Computed values

According to ωB97M-V//ωB97X-D3(BJ), gaseous SiOFBr (name: bromofluorooxosilicon) has an IE_v of 11.41 eV and an IE_ad of 10.86 eV.
At the PBE0-D3(BJ) on r²SCAN+rVV10 geometries level, one NO molecule in FSG (SiOF) with 7 at.% F (modeled as Si36F8O68) (most favorable site in one cell, center to nearest glass atom 3 Å before insertion, shortest contact after insertion 3.03 Å for N–O) (remark: not checked against measurements; the glass is a bond-switching model; the search can miss sites where the gas takes an electron or reacts) shows an incorporation energy relative to the isolated gas species (negative if bound) of -0.27 eV.
According to r²SCAN ΔSCF on r²SCAN+rVV10 geometries, a surface Mo atom (bonded to O and 10 Mo, and to N of the adsorbate; 1.1 Å below the adsorbate-free surface's top heavy atom) beside intact adsorbed pyridine on Mo(110) with one threefold-site O atom per two top-layer Mo atoms (2×1 periodicity) (at a coverage of 0.89/nm²) (remark: its lab check passed, but had no case like this) has a Mo 3d5/2 BE (vs. EF, one-point calibration to experiment) of 228.11 eV, a Mo 3d5/2 binding energy shift relative to the substrate peak of 0.21 eV, an initial-state contribution to the Mo 3d5/2 core-level shift relative to the substrate peak of 0.34 eV and a Mo 3d5/2 final-state shift vs. the substrate line of -0.13 eV.
At the r²SCAN level, (N2)_i in amorphous In–Ga–Zn–O (In:Ga:Zn = 3:1:2) (charge 0, as an N2 molecule, with N bonded to Zn at 2.48 Å, and N bonded to no metal) (remark: a learned potential made the glass) shows a d(N–N) of 1.095 Å, a highest harmonic wavenumber of the defect with the host atoms frozen of 2362 cm-1 and an average partial charge of that nitrogen from Bader analysis of -0.06 e.
According to r²SCAN, tetragonal (P42/nmc) HfO2 with Gd on 6.25% of the cation sites and compensating vacancies on 1.56% of the O sites (clamped to the polar phase's (111) plane at -2% biaxial strain, in its own lowest orientation, one quasi-random Hf30Gd2O63 cell) (remark: not checked against measurements; the tetragonal cell is distorted, and is tetragonal only on average) has a mean high-frequency relative permittivity of 4.59.
According to r²SCAN+rVV10, polar orthorhombic (Pca21) Hf0.5Zr0.5O2 with La on 12.5% of the cation sites and compensating vacancies on 3.12% of the O sites ((111) film at +2% biaxial strain, one quasi-random Hf14Zr14La4O62 cell, single domain, axis 1 the long one and 3 along the polarization as counted from fluorite) (remark: not checked against measurements; the polar phase is strongly distorted) has a C44 of 67 GPa, a C55 of 51 GPa and a C66 of 66 GPa.
At the ωB97X-D3(BJ) level, gaseous MoOCl(OtBu) (name: (tert-butoxo)chlorooxomolybdenum) shows a Cl Hirshfeld spin population of 0.11 and a Hirshfeld spin on the OC(CH3)3 fragment of 0.10.
At the ωB97M-V//ωB97X-D3(BJ) level, the gas-phase dissociation InMe2(OtBu)⁻ → InMe(OtBu)⁻ + CH3 (remark: not checked against measurements) shows an energy of dissociation at 0 K of 1.41 eV.
At the HSE06 + transition-state theory with r²SCAN prefactors level, O vacancy in amorphous In–Zn–O with a cation ratio In:Zn of 1:2 (independent structural model 2 with 156 atoms) (remark: a learned potential made the glass; not checked against measurements; corrected for the glass's own relaxation) shows a log10 D_eff [cm²/s] (T = 300 °C, EF = CBM, trapping at q = 0) of -10.5 and a log10 D_eff [cm²/s] (T = 400 °C, EF = CBM, trapping at q = 0) of -9.1.
At the r²SCAN on r²SCAN+rVV10 geometries level, a freestanding HfO2 membrane with (101) faces and 6 cation layers, derived from the tetragonal P42/nmc polymorph (indexed on a 3.6 × 3.6 × 5.2 Å cell, bare, doped with 1 N for O and 1 F for O per 45 Å² cell, dopants in the outermost cation layer) (remark: the same calculation in r2SCAN+rVV10 missed its lab check; the doped film is only metastable; the doped film is only metastable with the dopants in the middle) shows a segregation energy (mid-slab reference, negative values favourable) of -0.916 eV per N.
At the harmonic transition-state theory on optB88-vdW//rev-vdW-DF2 level, the reaction SiH2N(CH3)2* → N(CH3)2* + SiH2* on Si-terminated Mo3Si(110) (remark: the same calculation in rev-vdW-DF2 missed its lab check on barriers; further bonds break past the saddle) shows a decadic logarithm of the forward rate coefficient in s⁻¹ at 200 °C of 5.3, a decadic logarithm of the forward rate coefficient in s⁻¹ at 300 °C of 6.9, a decadic logarithm of the forward rate coefficient in s⁻¹ at 400 °C of 8.0 and a log10 of the reverse rate constant in s⁻¹ at 300 °C, per site at unit coverages of 8.8.
According to r²SCAN, a V_{Ti}-V_{O} pair in tetragonal SrTiO3 (charge -2, on the O site with 2 Ti at 1.96 Å and 4 Sr at 2.67 to 2.85 Å) has an atoms-in-molecules (AIM) charge of one oxygen atom 4.8 Å from the defect's center of -1.26 e and an atoms-in-molecules (AIM) charge of one titanium atom 4.9 Å from the defect's center of 2.25 e.